DFT results

According to DFT-LDA, HfZrTi2Se8 (P2/m) (remark: doubtful: it includes the strain energy of another functional's geometry) has an energy of formation of -1.28 eV per atom.
At the DFT (PBE) level, In<sub>3</sub>P<sub>2</sub>As (No. 8) shows an energy of formation of -0.25 eV per atom.
According to PET-OMat-S (machine-learned potential), Ti2Nb2C3N (I4/mmm) has an energy of formation of -0.92 eV per atom.
At the r2SCAN meta-GGA level, SnGeSeTe (No. 6) (remark: doubtful: it includes the strain energy of another functional's geometry) shows an energy of formation of -0.19 eV per atom.
At the optB88-vdW level, ordered Sn<sub>0.0625</sub>Ge<sub>0.0625</sub>Si<sub>0.875</sub> (No. 38) (remark: doubtful: it includes the strain energy of another functional's geometry) shows an energy of formation of 0.05 eV per atom.
At the DFT (PBE) level, CsCl-type CsH (Pm-3m) shows an energy of formation of -0.11 eV per atom. Experiment gives CsH (NaCl type, Fm-3m) a formation enthalpy of -49.9 kJ/mol (298 K).
At the r²SCAN+D3(BJ) level, Ta<sub>2</sub>ZrHfSe<sub>8</sub> (No. 10) shows an energy of formation of -1.21 eV per atom.
According to PET-MAD-S 1.6 (machine-learned potential), ScAlB2N4 (P3m1) has an energy of formation of -0.95 eV per atom.